Computed values

K2GeBr2Cl2 in Pbam by r2SCAN+rVV10 => energy of formation -1.51 eV/atom
Zn5Li4Si3 in P-6m2 by r2SCAN+rVV10 => net moment 0.00 μB/atom